Q: What does rSCAN give for hexagonal C2 Ge1 Si1 W4 [P$\bar{6}$m2]?
A: The DOS within ~0.2 eV of E$_{F}$ is 0.466 states/eV per atom.

Task: estimate the hybrid DFT (HSE06) result for rhombohedral Cr1 Nb4 [R$\bar{3}$m].
Answer: DOS within ~0.2 eV of E$_{F}$ 0.651 states/eV per atom, polycrystalline shear modulus in the Voigt-Reuss-Hill approximation 50.69 GPa, Hill-averaged Young's modulus 139.8 GPa, elastic stiffness coefficient c$_{11}$ 254.6 GPa, elastic stiffness coefficient c$_{12}$ 161.7 GPa and elastic stiffness coefficient c$_{13}$ 167.1 GPa

Task: estimate the OFR2 result for CaYAuAg [F-43m].
Answer: DOS within ~0.2 eV of E$_{F}$ 0.672 states/eV per atom and mean Fermi speed 5.842 10⁵ m/s

Task: estimate the DFT-LDA result for orthorhombic Mo1 N2 Zr1 [Pmmn] (keeping the ZrTiN$_{2}$ lattice).
Answer: DOS within ~0.2 eV of E$_{F}$ 0.585 states/eV per atom

Task: estimate the optB86b-vdW result for Ni3Sn-type LaAl$_{3}$ (remark: doubtful).
Answer: DOS within ~0.2 eV of E$_{F}$ 0.319 states/eV per atom

Q: What does DFT (PBEsol) give for tetragonal Al5 Y1 [P4/mmm] (remark: doubtful)?
A: The DOS within ~0.2 eV of E$_{F}$ is 0.460 states/eV per atom.

Task: estimate the DFT (r2SCAN) result for orthorhombic Ga1 Ge1 La1 Y1 [Amm2].
Answer: DOS within ~0.2 eV of E$_{F}$ 0.745 states/eV per atom, mean Fermi speed 2.877 10⁵ m/s, directionally averaged bare plasma frequency 3.075 eV and direction-averaged resistivity scaling figure of merit (ρ$_{0λ}$) 19.07 10⁻¹⁶ Ω m²

Q: What does DFT (PBEsol) give for tetragonal Ge1 Nb1 Ta1 [I4mm]?
A: The DOS within ~0.2 eV of E$_{F}$ is 0.524 states/eV per atom, the mean Fermi speed is 4.848 10⁵ m/s, the polycrystalline shear modulus in the Voigt-Reuss-Hill approximation is 93.16 GPa, the Hill-averaged Young's modulus is 240.5 GPa, the elastic stiffness coefficient c$_{11}$ is 292.1 GPa and the elastic stiffness coefficient c$_{12}$ is 144.9 GPa.

Q: What does DFT-LDA give for orthorhombic As1 B2 In2 N3 [Pmm2]?
A: The DOS within ~0.2 eV of E$_{F}$ is 0.264 states/eV per atom.

Task: estimate the DFT (PBEsol) result for rhombohedral Ni3 S2 [R32].
Answer: DOS within ~0.2 eV of E$_{F}$ 0.382 states/eV per atom, directionally averaged bare plasma frequency 3.134 eV, unscreened plasma energy in the basal plane 3.078 eV, bare c-axis plasma frequency ω$_{p}$,c 3.241 eV, direction-averaged resistivity scaling figure of merit (ρ$_{0λ}$) 18.91 10⁻¹⁶ Ω m² and resistivity–mean free path product in the basal plane 19.53 10⁻¹⁶ Ω m²

Q: What does DFT (r2SCAN) give for TaW3Mo2 [Cmm2]?
A: The DOS within ~0.2 eV of E$_{F}$ is 0.421 states/eV per atom, the directionally averaged bare plasma frequency is 6.628 eV and the direction-averaged resistivity scaling figure of merit (ρ$_{0λ}$) is 9.531 10⁻¹⁶ Ω m².

Q: What does DFT (PBEsol) give for tetragonal Ce1 Co1 Ge2 Ir1 [I$\bar{4}$m2]?
A: The DOS within ~0.2 eV of E$_{F}$ is 1.406 states/eV per atom, the electron spin polarization in an energy window around E$_{F}$ is 36.88 % and the maximum local spin moment is 0.401 Bohr magnetons.

Task: estimate the DFT (r2SCAN) result for cubic Cr4 Ti1 V1 [F$\bar{4}$3m].
Answer: DOS within ~0.2 eV of E$_{F}$ 0.634 states/eV per atom

Q: What does r2SCAN+SOC give for rhombohedral Bi1 Sb1 Zr2 [R3m] (uniaxially strained by -2.25% along [0001], zero transverse strain)?
A: The DOS within ~0.2 eV of E$_{F}$ is 0.275 states/eV per atom and the mean Fermi speed is 2.884 10⁵ m/s.

Task: estimate the LDA (VWN) result for tetragonal Hf2 Sb1 W1 [P4/mmm].
Answer: DOS within ~0.2 eV of E$_{F}$ 0.715 states/eV per atom and mean Fermi speed 4.190 10⁵ m/s

Task: estimate the vdW-DF-cx result for trigonal C4 Hf1 Si2 Ta1 [P3m1].
Answer: DOS within ~0.2 eV of E$_{F}$ 0.378 states/eV per atom

Task: estimate the vdW-DF2 result for trigonal Ga2 Mn1 O4 [P$\bar{3}$m1] (remark: not the ground state).
Answer: DOS within ~0.2 eV of E$_{F}$ 0.282 states/eV per atom, electron spin polarization in an energy window around E$_{F}$ 82.15 % and maximum local spin moment 4.318 Bohr magnetons
Experiment gives Ga2 Mn1 O4 (cubic, Fd-3m) an ordered moment of 3.6 μB (for Mn, 4.2 K).

Q: What does HSE03+SOC give for tetragonal Ag1 Zn3 [I4/mmm]?
A: The DOS within ~0.2 eV of E$_{F}$ is 0.284 states/eV per atom.

Task: estimate the DFT-LDA result for monoclinic Ge4 Ta1 V1 [C2/m].
Answer: DOS within ~0.2 eV of E$_{F}$ 0.351 states/eV per atom

Q: What does TM give for VIr2Zn [P4/mmm] (at 2 GPa)?
A: The DOS within ~0.2 eV of E$_{F}$ is 0.745 states/eV per atom and the mean Fermi speed is 4.987 10⁵ m/s.

Q: What does DFT (PBEsol) give for tetragonal Sb1 Sr1 Ti1 [I4/mmm] (biaxially strained by +0.5% in the (110) plane)?
A: The DOS within ~0.2 eV of E$_{F}$ is 1.050 states/eV per atom, the strain-induced change in total energy is 0.409 meV atom⁻¹ and the average of the two in-plane principal stresses (tension taken as positive) is 0.502 GPa.

Task: estimate the DFT-LDA result for cubic Ba1 Cd1 Pt4 [F$\bar{4}$3m].
Answer: DOS within ~0.2 eV of E$_{F}$ 0.707 states/eV per atom

Task: estimate the DFT (PBEsol) result for NbRuPtPd [Pmmm].
Answer: DOS within ~0.2 eV of E$_{F}$ 0.683 states/eV per atom, mean Fermi speed 3.552 10⁵ m/s, polycrystalline shear modulus in the Voigt-Reuss-Hill approximation 139.3 GPa, Hill-averaged Young's modulus 357.1 GPa, ν$_{H}$ 0.282 and aggregate compressional wave velocity V$_{P}$ 5.741 km s⁻¹

Task: estimate the SCAN+rVV10 result for cubic Ba2 Nb1 O6 Sn1 [Fm$\bar{3}$m].
Answer: DOS within ~0.2 eV of E$_{F}$ 0.172 states/eV per atom

Q: What does MS1 give for Nb7Cr [Cmmm]?
A: The DOS within ~0.2 eV of E$_{F}$ is 1.304 states/eV per atom.

Q: What does r2SCAN+D3(BJ)-ATM give for tetragonal Cd1 La1 Y2 [P4/mmm]?
A: The DOS within ~0.2 eV of E$_{F}$ is 1.275 states/eV per atom and the mean Fermi speed is 2.679 10⁵ m/s.

Q: What does WC give for tetragonal Cd1 Hf1 Sc4 [P4/mmm]?
A: The DOS within ~0.2 eV of E$_{F}$ is 1.435 states/eV per atom.

Q: What does DFT (PBEsol) give for monoclinic Ag3 Ni1 Pd1 [P2/m] (pressure: 4 GPa)?
A: The DOS within ~0.2 eV of E$_{F}$ is 0.560 states/eV per atom.

Q: What does HSE03 give for orthorhombic Al2 In1 P3 [Immm] (keeping the GaAl$_{2}$P$_{3}$ lattice)?
A: The DOS within ~0.2 eV of E$_{F}$ is 0.331 states/eV per atom.

Task: estimate the AM05 result for cubic F3 Rb1 Ta1 [Pm$\bar{3}$m] (biaxially strained by -2.25% in the (001) plane).
Answer: DOS within ~0.2 eV of E$_{F}$ 1.019 states/eV per atom

Q: What does vdW-DF3-opt1 give for hcp Al [P63/mmc] (+0.8% uniaxial strain along [0001])?
A: The DOS within ~0.2 eV of E$_{F}$ is 0.413 states/eV per atom, the mean Fermi speed is 15.40 10⁵ m/s, the strain-induced change in total energy is 0.467 meV atom⁻¹ and the uniaxial stress (tension positive) is 0.668 GPa.

Task: estimate the DFT (r2SCAN) result for ReFeCo [P3m1].
Answer: DOS within ~0.2 eV of E$_{F}$ 0.929 states/eV per atom, mean Fermi speed 3.529 10⁵ m/s, electron spin polarization in an energy window around E$_{F}$ -34.06 % and maximum local spin moment 2.952 Bohr magnetons